Computed values

B3LYP-D4/C-PCM with 12 explicit outer waters predicts that the water-solvated [CrCl(OH)2(H2O)3] complex (octahedral structure, 2S + 1 = 4) has an average chromium–chlorine bond length of 2.409 angstrom, a mean chromium–oxygen distance for coordinated OH⁻ of 1.945 angstrom, a mean bond length ⟨Cr–O_w⟩ of 2.050 angstrom, a number of H-bonds donated to outer-shell waters of 7 and a no. of H-bonds accepted from outer H₂O of 6.